1. wurtzite-derived BeSiN<sub>2</sub>, Re incorporated on the Si sublattice, on 1 of 8 sublattice sites: hybrid DFT (HSE06) (remark: doubtful: two programs disagree under PBEsol) largest spin moment on one atom 0.500 μB
2. B2 RuAl [Pm-3m], Mg substituting for Ru, 1 in 32: DFT (r2SCAN) density of states within about 0.4 eV of the Fermi level 0.697 states/eV per atom
3. (10-11) rhombohedral AgCu<sub>2</sub>Sn<sub>4</sub> surface [R-3m], film 11.2 angstroms in thickness: hybrid DFT (HSE06) (remark: doubtful: it includes the strain energy of another functional's geometry) surface energy 0.60 J/m2
4. (001) monoclinic MnCoPt<sub>2</sub>Ni<sub>2</sub> surface [P2/m], film 19.0 angstroms in thickness: PBEsol+SOC (remark: doubtful: it includes the strain energy of another functional's geometry) surface energy 1.65 J/m2
5. monoclinic ordered Si<sub>0.5</sub>Ge<sub>0.5</sub>S<sub>2</sub> [P2<sub>1</sub>]: HSE06+D3(BJ) calculated band gap 3.67 eV
6. Ca3Nb3Ir6AlZn2 [F222]: MACE-MPA-0 (machine-learned potential) volume 19.4 Å³/atom
7. trigonal Au<sub>4</sub>In<sub>3</sub>Sb<sub>3</sub> [P3m1], neutral vacant Au site (site 4 of 4), relative to the pure elements, supercell of 30 atoms: hybrid DFT (HSE06) (remark: doubtful: it includes the strain energy of another functional's geometry) formation energy 0.42 eV
8. trigonal PoBiBr [P3m1]: PET-MAD-S 1.6+D3(BJ) (machine-learned potential) elastic constant C44 13.32 GPa, Poisson's ratio (Hill average) 0.286
9. monoclinic RhIn<sub>4</sub> [P2/m]: DFT (PBEsol) density of states within about 0.4 eV of the Fermi level 0.488 states/eV per atom
10. monoclinic TaMo<sub>2</sub>C<sub>2</sub> [C2/m]: MACE-MPA-0 (machine-learned potential) shear modulus (Hill average) 131.6 GPa, Young's modulus (Hill average) 342.6 GPa, elastic constant C11 482.1 GPa, elastic constant C12 175.8 GPa, elastic constant C13 196.3 GPa, elastic constant C33 493.5 GPa
11. (010) monoclinic AuZn<sub>5</sub> surface [P2<sub>1</sub>/m], film 4.0 angstroms in thickness: HSE12s (remark: doubtful: it includes the strain energy of another functional's geometry) surface energy 0.94 J/m2
12. orthorhombic ordered Ga<sub>0.125</sub>Al<sub>0.875</sub>N [Fmm2], neutral vacant Al site (site 3 of 4), calculated in a cell of 48 atoms: hybrid DFT (HSE06) (remark: doubtful) net spin moment of the cell 0.500 μB, largest spin moment on one atom 0.383 μB
13. Li2SeI6 [R-3], sheet, 1 layer: MS0 ionization potential 6.61 eV
14. triclinic Hg<sub>2</sub>Zn<sub>4</sub>S<sub>3</sub>Se<sub>3</sub> [P1], Bi incorporated on the S sublattice (site 2 of 3), on 1 of 6 sublattice sites: DFT (PBEsol) calculated gap between filled and empty levels 0.000 eV
15. (110) orthorhombic ordered CdSe<sub>0.5</sub>Te<sub>0.5</sub> surface [Pmc2<sub>1</sub>], film 11.5 angstroms in thickness: DFT-LDA electron affinity 4.59 eV
16. tetragonal AgCd<sub>2</sub>GaSe<sub>4</sub> [I-42m]: MACE-MPA-0 (machine-learned potential) lowest optical phonon at the zone centre (negative if imaginary) 33.27 cm⁻¹